Simulation summary

[DFT (PBEsol)] ZrTiGeSi3(100) surface (C2), 6.5 Å film: electronic DOS in a window of about ±0.2 eV centered on the Fermi energy = 0.591 states/eV per atom
[rev-vdW-DF2] WMo (Cmmm): electronic DOS in a window of about ±0.2 eV centered on the Fermi energy = 0.554 states/eV per atom, average Fermi velocity = 7.589 10⁵ m/s
[optB88-vdW] PdTiMoS6 (Cm): electronic DOS in a window of about ±0.2 eV centered on the Fermi energy = 0.199 states/eV per atom
[DFT (PBEsol)] D022-TiGa3(100) surface (I4/mmm), 5.7 Å film: electronic DOS in a window of about ±0.2 eV centered on the Fermi energy = 0.863 states/eV per atom
[r2SCAN meta-GGA] NaY2ScS4(010) surface (C2/m), 3.9 Å film: electronic DOS in a window of about ±0.2 eV centered on the Fermi energy = 0.531 states/eV per atom
[rev-vdW-DF2] LiIrGa2, (110) film, about 8 Å thick, with Cd for the outermost Li: electronic DOS in a window of about ±0.2 eV centered on the Fermi energy = 0.432 states/eV per atom
[PBE+D3(BJ)] HfZrSe2Te2 (Pm), isolated sheet, 2 layers (remark: doubtful: the k-mesh, or the interpolation on it, may be too coarse): electronic DOS in a window of about ±0.2 eV centered on the Fermi energy = 0.201 states/eV per atom
[DFT (PBEsol)] Nb2C, (10-10) surface slab, about 8 Å thick: electronic DOS in a window of about ±0.2 eV centered on the Fermi energy = 0.878 states/eV per atom
[DFT (PBEsol)] TiPtSi2(100) surface (Pmn2_1), 8.0 Å film: electronic DOS in a window of about ±0.2 eV centered on the Fermi energy = 0.479 states/eV per atom
[DFT (PBEsol)] Ba3Al2Si2(100) surface (Immm), 8.5 Å film: electronic DOS in a window of about ±0.2 eV centered on the Fermi energy = 0.846 states/eV per atom
[DFT-LDA] PdPtSTe (R3m): electronic DOS in a window of about ±0.2 eV centered on the Fermi energy = 0.556 states/eV per atom, average Fermi velocity = 6.200 10⁵ m/s
[vdW-DF2] TiSSe (P6_3mc): electronic DOS in a window of about ±0.2 eV centered on the Fermi energy = 0.241 states/eV per atom